Relaxed structures from a DFT study of a Ga vacancy near the interface of SiO2 on the polar faces of Al0.25Ga0.75N

They can include metastable forms and reference structures, such as a clean host or a free molecule. Learned potentials proposed many of the starting structures, and made any amorphous part.

A periodic cell (Al20Ga58H6N75O73Si33, net moment 1 μB), relaxed in HSE06:
265
Lattice="11.4786 0 0 -0.4415 11.4701 0 0.8757 -0.6175 24.9292" pbc="T T T"
N 8.5 7.177 0.489
N 2.306 8.835 0.451
N 4.628 11.061 0.594
N 9.409 4.155 0.687
N 6.245 4.89 0.749
N 3.299 5.712 0.723
N 0.168 6.442 0.71
N 5.427 7.931 0.693
N 10.763 9.562 0.845
N 1.888 0.412 0.874
N 10.379 1.134 0.932
N 7.23 1.902 0.872
N 1.042 3.39 0.854
N 7.788 10.32 0.851
N 4.139 2.691 0.959
Ga 8.035 5.406 1.25
Ga 10.301 7.711 1.233
Ga 4.097 9.298 1.22
Ga 3.751 0.845 1.32
Ga 11.162 4.696 1.34
Ga 1.927 7.03 1.272
Ga 7.225 8.51 1.307
Al 1.06 10.062 1.285
Ga 6.797 0.084 1.353
Ga 9.018 2.391 1.408
Ga 2.794 3.971 1.431
Al 5.023 6.17 1.375
Al 9.495 10.855 1.433
Al 0.599 1.653 1.462
Ga 5.914 3.167 1.502
N 8.042 5.451 3.24
N 10.281 7.721 3.208
N 4.11 9.228 3.22
N 1.11 9.982 3.199
N 6.778 0.091 3.302
N 3.734 0.854 3.291
N 0.634 1.644 3.323
N 8.98 2.405 3.349
N 11.178 4.69 3.281
N 5.01 6.218 3.273
N 1.979 7.014 3.255
N 7.165 8.485 3.256
N 9.452 10.797 3.302
N 5.916 3.205 3.413
N 2.815 3.999 3.364
Ga 1.956 0.326 3.876
Ga 10.332 1.123 3.925
Ga 4.128 2.655 3.946
Ga 1.036 3.438 3.945
Ga 9.403 4.209 3.915
Al 6.323 4.977 3.91
Al 3.266 5.752 3.91
Ga 0.17 6.483 3.877
Ga 8.525 7.225 3.886
Al 5.425 7.988 3.854
Al 2.388 8.758 3.885
Ga 10.788 9.501 3.857
Ga 7.669 10.281 3.902
Ga 4.58 11.019 3.919
Ga 7.217 1.875 3.967
N 1.947 0.341 5.82
N 6.327 4.976 5.805
N 3.24 5.757 5.815
N 0.195 6.447 5.837
N 8.532 7.252 5.845
N 5.416 8.024 5.764
N 2.407 8.738 5.813
N 10.779 9.522 5.792
N 10.327 1.116 5.86
N 7.199 1.843 5.905
N 4.122 2.649 5.885
N 1.003 3.444 5.875
N 9.454 4.215 5.86
N 7.633 10.318 5.857
N 4.607 11.007 5.886
Ga 8.993 2.401 6.449
Ga 2.787 3.959 6.447
Al 11.195 4.704 6.446
Al 1.926 6.98 6.429
Ga 7.188 8.509 6.44
Al 4.146 9.251 6.444
Ga 9.443 10.78 6.437
Al 6.775 0.088 6.479
Ga 3.706 0.839 6.473
Ga 0.625 1.624 6.463
Ga 5.903 3.191 6.479
Ga 8.094 5.476 6.467
Ga 5.018 6.25 6.492
Ga 10.319 7.754 6.501
Ga 1.053 10.032 6.453
N 11.2 4.667 8.334
N 1.954 6.949 8.336
N 6.769 0.116 8.38
N 3.684 0.883 8.43
N 0.661 1.583 8.409
N 8.992 2.373 8.372
N 5.864 3.22 8.439
N 2.82 3.911 8.385
N 7.969 5.192 8.384
N 10.373 7.801 8.371
N 6.943 8.649 8.375
N 4.176 9.232 8.363
N 1.081 10.116 8.415
N 9.451 10.772 8.376
N 5.065 6.241 8.499
Al 4.117 2.666 8.933
Ga 0.081 6.49 8.93
Ga 2.364 8.764 8.896
Al 1.964 0.372 9.032
Ga 10.331 1.093 8.963
Ga 7.219 1.916 9.016
Ga 1.042 3.393 9.027
Ga 9.469 4.141 9.022
Ga 3.274 5.675 9.018
Ga 10.772 9.496 9.047
Ga 7.693 10.315 9.009
Ga 4.57 11.039 9.018
Al 6.264 4.934 9.167
Al 5.362 7.984 9.185
N 4.091 2.72 10.772
N 2.364 8.694 10.838
N 10.307 1.11 10.869
N 9.444 4.099 10.925
N 0.171 6.478 10.865
N 7.701 10.287 10.923
N 1.996 0.389 10.988
N 7.263 1.918 10.967
N 0.996 3.308 10.976
N 3.216 5.717 11.007
N 4.54 11.019 11.013
N 6.306 4.923 11.108
Al 1.891 6.952 11.129
N 10.834 9.579 11.069
N 5.335 8.072 11.155
N 8.551 7.232 11.379
Ga 6.798 0.12 11.517
Ga 3.799 0.991 11.475
Al 0.554 1.537 11.548
Al 9.035 2.358 11.546
Ga 11.208 4.675 11.519
Ga 1.173 10.052 11.534
Ga 9.447 10.825 11.534
Ga 5.818 3.066 11.582
Ga 2.752 3.889 11.642
Ga 8.15 5.34 11.684
Ga 10.413 7.751 11.746
Ga 7.182 8.577 11.715
Al 3.932 9.338 11.662
Ga 4.965 6.208 11.819
O 5.076 2.002 13.037
O 2.713 9.714 13.11
O 11.724 0.939 13.162
O 9.338 2.136 13.236
H 2.807 3.788 13.166
O 6.956 -0.017 13.289
O 11.341 5.13 13.26
H 10.654 7.873 13.27
O 8.649 5.148 13.407
O 7.47 8.956 13.481
O 4.973 6.052 13.642
O 9.087 11.045 13.732
Si 10.314 1.08 13.946
Si 7.494 10.452 14.049
Si 10.049 5.202 14.198
Si 5.196 2.281 14.648
O 3.28 7.697 14.68
Si 3.016 9.277 14.694
O 6.369 3.417 14.798
O 4.397 10.051 14.935
Si 4.137 6.352 14.986
O 3.72 2.718 15.141
O 10.039 6.545 15.142
O 2.991 5.225 15.247
O 10.168 4.002 15.262
O 10.645 1.453 15.48
O 5.588 1.026 15.569
O 6.923 10.525 15.571
O 1.159 3.228 15.706
Si 2.688 3.747 15.831
O 1.88 9.558 15.812
O 7.73 5.582 15.913
Si 5.371 10.933 15.871
Si 11.076 2.937 16.026
Si 7.114 4.064 16.091
Si 8.926 6.661 16.289
O 5.044 6.553 16.353
O 8.631 8.259 16.533
O 8.14 3.004 16.75
O 10.917 9.643 16.651
O 5.931 4.251 17.184
Si 0.968 9.393 17.16
O 2.99 3.786 17.395
Si 9.472 9.383 17.36
O 4.897 10.579 17.364
O 10.627 3.022 17.59
O 8.613 10.733 17.644
Si 5.59 5.75 17.687
O 9.461 6.168 17.736
O 1.084 7.938 17.912
Si 9.071 2.952 18.086
O 1.429 10.539 18.23
O 6.921 6.268 18.507
O 4.389 5.628 18.75
Si 3.129 4.605 18.757
Si 5.377 -0.458 18.919
O 8.87 1.579 18.886
Si 8.434 5.769 18.925
O 9.88 8.904 18.855
Si 8.474 0.028 18.973
O 1.824 5.537 18.965
O 4.495 0.891 19.124
O 8.592 4.159 19.071
O 6.904 -0.083 19.191
Si 1.386 7.062 19.271
Si 1.686 -0.381 19.757
O 3.379 3.424 19.817
O 4.449 9.727 19.796
O 2.109 1.163 19.971
O 2.616 7.798 20.01
Si 3.587 1.849 20.084
Si 9.96 9.835 20.188
O 11.191 10.868 20.176
O 8.916 6.491 20.28
O 11.582 6.888 20.267
O 8.665 10.776 20.278
Si 3.269 9.094 20.716
O 2.136 10.242 20.799
Si 10.193 7.122 21.053
O 10.056 8.713 21.323
O 4.345 1.892 21.503
O 5.798 -0.249 22.101
O 3.642 8.653 22.239
Si 5.252 1.164 22.6
O 10.099 6.462 22.56
O 5.367 4.206 23.229
O 6.152 8.638 23.173
O 11.484 4.29 23.291
O 2.77 4.705 23.347
O 1.568 7.313 23.256
O 6.441 1.948 23.376
O 10.221 1.923 23.382
O 8.789 4.103 23.391
O 7.406 6.26 23.403
O 1.56 0.872 23.513
Ga 6.029 10.376 23.534
O 8.213 -0.564 23.584
O 4.686 6.616 23.553
O 8.739 8.332 23.575
Si 2.712 8.377 23.558
O 10.344 10.35 23.639
O 4.137 0.658 23.741
Ga 7.027 3.721 23.728
Ga 1.208 5.571 23.686
Si 8.962 6.747 23.68
O 2.028 9.863 23.682
Si 10.219 3.465 23.8
Si 6.158 7.237 23.848
Ga 11.292 0.593 23.883
Si 4.217 5.08 23.852
Si 2.731 -0.057 24.047
Si 8.873 9.855 24.013
H 8.069 1.254 24.778
H 1.947 2.752 24.76
H 11.587 9.042 24.756
H 5.107 2.109 24.876

A periodic cell (Al20Ga58H6N75O73Si33, charge -1, net moment 2 μB), relaxed in HSE06:
265
Lattice="11.4786 0 0 -0.4415 11.4701 0 0.8757 -0.6175 24.9292" pbc="T T T"
N 2.302 8.838 0.447
N 8.497 7.182 0.486
N 4.625 11.063 0.594
N 9.404 4.158 0.678
N 6.242 4.892 0.742
N 3.297 5.713 0.718
N 0.164 6.444 0.706
N 5.424 7.933 0.691
N 10.759 9.566 0.841
N 7.784 10.324 0.844
N 1.882 0.413 0.871
N 10.374 1.139 0.928
N 7.226 1.905 0.869
N 1.037 3.392 0.851
N 4.136 2.693 0.958
Ga 10.298 7.714 1.239
Ga 4.094 9.3 1.226
Ga 3.746 0.848 1.327
Ga 11.155 4.697 1.344
Ga 8.032 5.409 1.255
Ga 1.924 7.03 1.275
Ga 7.223 8.513 1.314
Al 1.055 10.064 1.291
Ga 6.795 0.088 1.36
Ga 9.013 2.397 1.413
Ga 2.789 3.972 1.434
Al 5.021 6.17 1.379
Al 9.49 10.859 1.435
Al 0.594 1.656 1.465
Ga 5.911 3.171 1.507
N 8.036 5.453 3.23
N 1.976 7.015 3.249
N 10.276 7.722 3.204
N 4.105 9.23 3.218
N 1.107 9.984 3.197
N 6.774 0.094 3.301
N 3.729 0.856 3.289
N 0.628 1.646 3.321
N 8.974 2.41 3.347
N 11.169 4.692 3.277
N 5.006 6.218 3.27
N 7.161 8.487 3.252
N 9.445 10.802 3.298
N 5.912 3.209 3.41
N 2.809 4.001 3.361
Ga 1.951 0.329 3.882
Ga 10.323 1.129 3.932
Ga 1.028 3.442 3.95
Ga 9.391 4.217 3.936
Al 6.324 4.981 3.928
Al 3.262 5.752 3.916
Ga 0.165 6.482 3.883
Ga 8.519 7.219 3.902
Al 5.423 7.987 3.859
Al 2.383 8.757 3.89
Ga 10.781 9.504 3.86
Ga 7.664 10.28 3.909
Ga 4.576 11.021 3.924
Ga 7.213 1.88 3.978
Ga 4.126 2.66 3.953
N 1.942 0.344 5.82
N 6.321 4.979 5.805
N 3.231 5.757 5.812
N 0.192 6.446 5.831
N 8.527 7.248 5.838
N 5.411 8.024 5.759
N 2.402 8.736 5.812
N 10.774 9.529 5.785
N 10.318 1.121 5.858
N 7.192 1.845 5.905
N 4.116 2.65 5.883
N 0.995 3.446 5.873
N 9.445 4.223 5.862
N 7.627 10.318 5.856
N 4.601 11.006 5.885
Al 1.917 6.975 6.438
Ga 7.19 8.498 6.447
Al 4.145 9.247 6.446
Ga 9.436 10.785 6.438
Al 6.772 0.09 6.483
Ga 3.702 0.843 6.477
Ga 0.615 1.627 6.465
Ga 8.986 2.417 6.467
Ga 5.901 3.203 6.499
Ga 2.78 3.958 6.453
Al 11.178 4.704 6.455
Ga 5.017 6.244 6.497
Ga 10.306 7.753 6.496
Ga 1.046 10.032 6.454
Ga 8.081 5.48 6.589
N 11.181 4.663 8.335
N 1.953 6.94 8.344
N 10.413 7.825 8.349
N 6.764 0.112 8.379
N 3.678 0.877 8.431
N 0.653 1.583 8.407
N 8.991 2.367 8.378
N 5.832 3.2 8.445
N 2.804 3.903 8.386
N 7.98 5.309 8.445
N 6.942 8.647 8.37
N 4.174 9.224 8.361
N 1.087 10.122 8.412
N 9.446 10.775 8.374
N 5.056 6.229 8.49
Al 4.106 2.664 8.938
Ga 0.06 6.481 8.921
Ga 2.363 8.758 8.885
Al 1.958 0.377 9.02
Ga 10.316 1.104 8.959
Ga 7.213 1.927 9.005
Ga 1.017 3.4 9.023
Ga 9.381 4.204 9
Ga 3.283 5.662 9.014
Ga 10.772 9.503 9.028
Ga 7.688 10.308 9.002
Ga 4.569 11.031 9.012
Al 6.342 4.941 9.117
Al 5.373 7.965 9.17
N 4.074 2.708 10.781
N 2.356 8.691 10.833
N 10.303 1.104 10.869
N 9.437 4.088 10.923
N 0.161 6.472 10.857
N 7.69 10.282 10.919
N 1.982 0.384 10.979
N 7.255 1.91 10.961
N 0.989 3.304 10.975
N 3.211 5.71 11.007
N 4.534 11.01 11.009
N 6.298 4.912 11.104
Al 1.883 6.943 11.099
N 5.333 8.063 11.146
N 10.818 9.572 11.051
N 8.548 7.227 11.386
Ga 6.79 0.119 11.511
Ga 3.787 0.975 11.453
Al 0.545 1.539 11.542
Al 9.026 2.358 11.535
Ga 11.19 4.667 11.502
Ga 1.15 10.044 11.476
Ga 9.437 10.82 11.507
Ga 5.814 3.069 11.565
Ga 2.74 3.885 11.642
Ga 8.143 5.335 11.658
Ga 10.408 7.742 11.736
Ga 7.179 8.566 11.704
Al 3.932 9.324 11.659
Ga 4.969 6.194 11.8
O 5.094 2.008 13.043
O 2.769 9.675 13.122
O 11.724 0.954 13.164
O 9.324 2.131 13.232
H 2.793 3.789 13.169
O 11.334 5.122 13.25
O 6.949 -0.031 13.286
H 10.676 7.885 13.254
O 8.64 5.156 13.401
O 7.472 8.949 13.476
O 4.968 6.069 13.636
O 9.089 11.042 13.732
Si 10.307 1.08 13.936
Si 7.5 10.446 14.038
Si 10.041 5.201 14.182
Si 5.21 2.275 14.646
Si 3.041 9.265 14.706
O 6.372 3.42 14.818
O 3.282 7.686 14.757
Si 4.152 6.342 14.993
O 4.417 10.038 14.974
O 10.041 6.542 15.138
O 3.73 2.696 15.153
O 10.171 4.006 15.26
O 3.013 5.208 15.257
O 10.639 1.454 15.473
O 5.61 1.024 15.574
O 6.948 10.525 15.569
O 1.166 3.221 15.701
Si 2.699 3.731 15.829
O 1.883 9.571 15.806
O 7.741 5.571 15.934
Si 5.399 10.934 15.878
Si 11.08 2.936 16.012
Si 7.128 4.051 16.105
Si 8.938 6.655 16.29
O 5.074 6.526 16.357
O 8.638 8.252 16.541
O 10.919 9.649 16.658
O 8.156 2.989 16.758
O 5.957 4.231 17.216
Si 0.976 9.4 17.151
O 2.992 3.772 17.399
Si 9.474 9.38 17.364
O 4.944 10.589 17.381
O 10.646 3.019 17.584
Si 5.61 5.734 17.696
O 9.478 6.169 17.739
O 8.61 10.726 17.66
O 1.09 7.946 17.911
Si 9.094 2.946 18.087
O 1.44 10.545 18.223
O 6.936 6.261 18.523
Si 3.137 4.603 18.751
O 4.4 5.62 18.751
Si 5.397 -0.448 18.933
O 8.901 1.576 18.898
Si 8.454 5.765 18.928
O 9.885 8.901 18.859
Si 8.487 0.029 18.989
O 1.836 5.543 18.954
O 4.503 0.895 19.127
O 8.617 4.155 19.073
O 6.918 -0.06 19.227
Si 1.398 7.067 19.265
Si 1.696 -0.379 19.75
O 3.38 3.428 19.821
O 4.463 9.733 19.803
O 2.115 1.165 19.968
O 2.63 7.803 20.002
Si 3.592 1.853 20.084
Si 9.974 9.832 20.19
O 11.201 10.869 20.168
O 8.936 6.488 20.283
O 11.599 6.886 20.269
O 8.679 10.771 20.291
Si 3.28 9.097 20.717
O 2.145 10.244 20.792
Si 10.21 7.119 21.058
O 10.081 8.712 21.325
O 4.349 1.894 21.503
O 5.79 -0.252 22.108
O 3.643 8.652 22.238
Si 5.25 1.164 22.604
O 10.106 6.465 22.565
O 5.365 4.206 23.224
O 6.152 8.64 23.171
O 11.482 4.293 23.282
O 2.769 4.711 23.339
O 1.568 7.315 23.25
O 6.441 1.949 23.372
O 10.225 1.928 23.368
O 8.785 4.099 23.376
O 7.409 6.266 23.4
O 1.556 0.872 23.505
O 4.688 6.616 23.548
Ga 6.025 10.376 23.544
O 8.209 -0.561 23.575
O 8.742 8.339 23.561
Si 2.71 8.38 23.56
O 10.339 10.358 23.628
O 4.129 0.667 23.74
Ga 7.025 3.723 23.732
Ga 1.206 5.573 23.69
Si 8.963 6.756 23.681
O 2.03 9.868 23.67
Si 10.216 3.469 23.795
Si 6.158 7.24 23.849
Ga 11.288 0.599 23.885
Si 4.216 5.081 23.851
Si 2.726 -0.053 24.047
Si 8.87 9.861 24.009
H 8.064 1.257 24.775
H 1.943 2.754 24.758
H 11.584 9.046 24.752
H 5.102 2.111 24.875

A periodic cell (Al20Ga58H6N75O73Si33, charge -2, net moment 1 μB), relaxed in HSE06:
265
Lattice="11.4786 0 0 -0.4415 11.4701 0 0.8757 -0.6175 24.9292" pbc="T T T"
N 2.285 8.839 0.435
N 8.481 7.186 0.481
N 4.606 11.06 0.585
N 9.385 4.158 0.661
N 6.228 4.891 0.728
N 3.282 5.712 0.702
N 0.147 6.444 0.69
N 5.409 7.93 0.676
N 1.02 3.389 0.838
N 10.741 9.565 0.828
N 7.765 10.323 0.826
N 1.861 0.41 0.861
N 10.355 1.139 0.916
N 7.207 1.903 0.857
N 4.118 2.692 0.95
Ga 10.281 7.713 1.236
Ga 4.078 9.295 1.224
Ga 3.727 0.846 1.324
Ga 11.137 4.695 1.332
Ga 8.016 5.41 1.253
Ga 1.907 7.027 1.266
Ga 7.204 8.513 1.312
Al 1.036 10.061 1.288
Ga 6.777 0.086 1.358
Ga 8.992 2.397 1.405
Ga 2.772 3.971 1.427
Al 5.005 6.169 1.372
Al 9.469 10.857 1.426
Al 0.575 1.654 1.462
Ga 5.894 3.17 1.5
N 8.013 5.449 3.217
N 1.956 7.011 3.233
N 10.253 7.717 3.192
N 7.137 8.484 3.237
N 4.084 9.225 3.206
N 1.085 9.98 3.187
N 6.75 0.09 3.29
N 3.706 0.853 3.281
N 0.607 1.642 3.313
N 8.95 2.408 3.331
N 2.788 3.998 3.348
N 11.148 4.687 3.259
N 4.985 6.214 3.256
N 9.419 10.798 3.282
N 5.89 3.206 3.398
Ga 1.928 0.324 3.881
Ga 10.296 1.123 3.923
Ga 1.007 3.441 3.942
Ga 9.368 4.215 3.929
Al 6.303 4.978 3.925
Al 3.243 5.749 3.911
Ga 0.143 6.477 3.873
Ga 8.489 7.219 3.906
Al 5.404 7.983 3.866
Al 2.361 8.752 3.884
Ga 10.753 9.501 3.852
Ga 7.637 10.271 3.917
Ga 4.555 11.016 3.923
Ga 7.189 1.876 3.974
Ga 4.105 2.657 3.95
N 5.38 8.016 5.747
N 1.915 0.336 5.815
N 10.287 1.118 5.841
N 9.424 4.217 5.847
N 6.296 4.975 5.795
N 3.206 5.749 5.801
N 0.172 6.433 5.812
N 8.493 7.244 5.823
N 2.37 8.728 5.798
N 10.741 9.524 5.769
N 7.595 10.314 5.841
N 7.164 1.845 5.894
N 4.092 2.645 5.876
N 0.975 3.442 5.861
N 4.572 11.002 5.875
Ga 0.58 1.624 6.447
Al 11.153 4.696 6.445
Al 1.893 6.967 6.431
Al 4.122 9.236 6.446
Ga 1.011 10.016 6.442
Ga 9.392 10.779 6.426
Al 6.748 0.083 6.485
Ga 3.68 0.838 6.473
Ga 8.956 2.416 6.461
Ga 5.879 3.205 6.503
Ga 2.759 3.955 6.452
Ga 4.997 6.246 6.496
Ga 10.268 7.735 6.472
Ga 8.058 5.485 6.589
Ga 7.157 8.493 6.552
N 11.159 4.648 8.323
N 1.932 6.924 8.335
N 10.417 7.793 8.31
N 4.097 9.22 8.346
N 6.721 0.142 8.367
N 3.64 0.876 8.43
N 0.609 1.585 8.382
N 8.963 2.356 8.368
N 5.796 3.208 8.445
N 2.781 3.901 8.386
N 7.963 5.262 8.428
N 6.966 8.596 8.401
N 1.029 10.109 8.401
N 9.39 10.772 8.353
N 5.033 6.23 8.478
Ga 10.271 1.085 8.938
Al 4.082 2.665 8.938
Ga 11.526 6.464 8.906
Ga 2.325 8.747 8.869
Al 1.905 0.372 8.958
Ga 7.179 1.925 8.997
Ga 0.994 3.395 9.01
Ga 9.358 4.186 8.994
Ga 3.274 5.667 9.012
Ga 10.685 9.479 8.972
Ga 7.606 10.235 8.96
Ga 4.551 11.004 8.978
Al 6.325 4.953 9.109
Al 5.415 8.004 9.103
N 4.048 2.686 10.795
N 0.134 6.464 10.843
N 2.306 8.695 10.834
N 1.908 0.369 10.912
N 10.27 1.103 10.851
N 9.415 4.083 10.925
N 7.635 10.295 10.898
N 7.231 1.91 10.952
N 0.969 3.3 10.963
N 3.186 5.705 11.014
N 10.725 9.551 10.988
N 4.495 10.99 10.99
N 6.278 4.913 11.105
Al 1.853 6.938 11.1
N 5.306 8.059 11.12
Ga 3.711 0.922 11.307
Ga 1.04 10.029 11.293
N 8.516 7.216 11.384
Ga 6.748 0.121 11.499
Al 0.506 1.541 11.511
Al 8.996 2.353 11.526
Ga 11.168 4.663 11.492
Ga 9.373 10.819 11.455
Ga 5.801 3.071 11.578
Ga 2.718 3.877 11.649
Ga 8.123 5.33 11.669
Ga 10.367 7.731 11.713
Ga 7.147 8.566 11.653
Al 3.917 9.29 11.665
Ga 4.957 6.213 11.783
O 11.722 0.976 13.141
O 5.207 2.115 13.096
O 9.314 2.14 13.226
H 2.764 3.768 13.177
O 11.348 5.123 13.24
H 10.678 7.894 13.222
O 2.934 9.51 13.181
O 6.924 -0.052 13.278
O 8.659 5.178 13.416
O 7.482 8.943 13.437
O 4.966 6.137 13.633
O 9.088 11.051 13.702
Si 10.306 1.085 13.911
Si 7.506 10.437 14.003
Si 10.065 5.209 14.186
Si 5.299 2.324 14.686
Si 3.127 9.25 14.779
O 6.422 3.496 14.908
Si 4.231 6.327 15.044
O 3.394 7.699 15.036
O 4.423 10.132 15.088
O 3.801 2.679 15.205
O 10.086 6.546 15.155
O 10.223 4.016 15.269
O 3.079 5.192 15.261
O 10.663 1.458 15.45
O 5.746 1.084 15.616
O 7.009 10.52 15.554
O 1.225 3.206 15.695
Si 2.756 3.721 15.838
O 1.885 9.586 15.796
Si 5.489 10.987 15.916
Si 11.133 2.928 15.994
O 7.83 5.551 16.022
Si 7.213 4.038 16.199
Si 9.011 6.659 16.331
O 5.203 6.417 16.384
O 8.677 8.251 16.576
O 10.928 9.687 16.694
O 8.25 2.952 16.798
Si 0.998 9.425 17.146
O 3.034 3.791 17.413
O 6.088 4.178 17.364
Si 9.489 9.394 17.401
O 5.111 10.651 17.444
O 10.739 3.001 17.581
O 8.598 10.719 17.722
Si 5.704 5.695 17.764
O 9.573 6.198 17.783
O 1.104 7.976 17.925
Si 9.2 2.932 18.116
O 1.481 10.569 18.216
O 7.019 6.255 18.588
Si 3.184 4.626 18.761
O 4.465 5.622 18.789
O 1.893 5.58 18.949
O 9.913 8.905 18.892
Si 5.474 -0.398 18.988
O 9.02 1.575 18.953
Si 8.547 5.766 18.961
Si 8.537 0.048 19.063
O 4.537 0.922 19.147
O 8.736 4.157 19.09
Si 1.444 7.098 19.269
O 6.972 0.033 19.356
Si 1.736 -0.355 19.739
O 3.403 3.454 19.839
O 4.524 9.765 19.826
O 2.134 1.195 19.95
O 2.68 7.845 19.988
Si 3.611 1.877 20.091
Si 10.028 9.834 20.22
O 11.246 10.879 20.167
O 9.012 6.485 20.323
O 11.668 6.889 20.299
O 8.73 10.766 20.351
Si 3.325 9.132 20.722
O 2.197 10.286 20.785
Si 10.282 7.124 21.094
O 10.168 8.717 21.353
O 4.344 1.909 21.52
O 5.77 -0.252 22.116
O 3.652 8.67 22.246
Si 5.239 1.165 22.615
O 10.148 6.476 22.602
O 5.356 4.205 23.21
O 1.571 7.311 23.228
O 6.155 8.637 23.156
O 10.211 1.927 23.35
O 11.48 4.279 23.269
O 2.76 4.715 23.32
O 6.433 1.947 23.377
O 8.775 4.096 23.351
O 7.413 6.27 23.388
O 1.541 0.871 23.49
O 4.687 6.613 23.53
O 8.741 8.345 23.535
Ga 6.008 10.369 23.548
O 8.191 -0.561 23.558
Si 2.701 8.385 23.554
O 10.321 10.365 23.615
O 4.111 0.669 23.741
Ga 7.017 3.726 23.728
Ga 1.194 5.572 23.679
Si 8.965 6.765 23.682
O 2.01 9.87 23.653
Si 10.204 3.466 23.781
Si 4.207 5.081 23.837
Si 6.155 7.237 23.838
Ga 11.274 0.603 23.881
Si 2.707 -0.055 24.04
Si 8.854 9.865 23.996
H 1.926 2.747 24.745
H 11.567 9.044 24.739
H 8.041 1.253 24.764
H 5.084 2.111 24.869
